DFT results

1. the reaction Al(N(CH3)2)3* → Al(N(CH3)2)2* + N(CH3)2* on Al-terminated θ-CuAl2(001) precovered with 3.8 N(CH3)2 per nm², 1.83 nm² cell: RPBE//rev-vdW-DF2 (remark: the surface itself rearranges; the layer rearranges into a higher form than its reference, and a lower one may exist; the reactant is unbound in this method, so this means little) forward barrier Ea,fwd, referenced to the adsorbed reactant 1.13 eV
2. amorphous In-Zn oxide (In:Zn = 1:2), O atom (bonded to 4 Zn; 3.42 Å from the defect) at interstitial H (charge +1; as a hydroxyl; nearest metals Zn at 2.3 Å, Zn at 2.4 Å, Zn at 2.5 Å, In at 2.6 Å and Zn at 2.7 Å): DFT-r2SCAN (remark: such values missed their lab check; a learned potential made the glass; includes a lasting rearrangement of the glass) ¹⁷O quadrupolar coupling constant C_Q 2.16 MHz, quadrupolar asymmetry parameter ηQ 0.50
3. hydrogen abstraction from N₂H₄* by hfac* yielding NH₂NH* and Hhfac* on the (100) face of iridium, Hhfac: hexafluoroacetylacetone (enol), hfac: hexafluoroacetylacetonate: harmonic transition-state theory on r²SCAN+rVV10//rev-vdW-DF2 (remark: the same calculation in rev-vdW-DF2 missed its lab check on barriers) log10 of the forward rate constant in site⁻¹ s⁻¹ at 200 °C and unit coverages 9.8, log10 of the forward rate constant in site⁻¹ s⁻¹ at 300 °C and unit coverages 10.3, log10 of the forward rate constant in site⁻¹ s⁻¹ at 400 °C and unit coverages 10.6, base-10 logarithm of the per-site reverse rate constant in s⁻¹ at 300 °C and unit coverages 8.3
4. amorphous multicomponent oxide with In, Ga and Zn cations in a mole ratio of 5:1:3, In atom (bonded to 5 O; 3.52 Å from the defect) at an O vacancy (charge 0; the missing O was bonded to 2 In and 2 Zn; nearest metals Zn at 1.5 Å, In at 1.9 Å, In at 2.0 Å, Zn at 2.9 Å and Zn at 3.5 Å): HSE06 on r²SCAN geometries (remark: such values missed their lab check, which had only other elements; a learned potential made the glass; the structure isn't a minimum in HSE06; the sign means little, as η is near 1) nuclear quadrupole interaction constant C_Q(¹¹⁵In) -156 MHz